{"formula": "barium tantalum fluoride (BaTa2F6)", "sg": "P-31m", "xc": "r2SCAN", "electron effective mass m* [m₀]": 0.23}
{"formula": "Sr2MnZnO2Te2", "sg": "Cm", "xc": "r²SCAN+rVV10", "electron effective mass m* [m₀]": 1.23}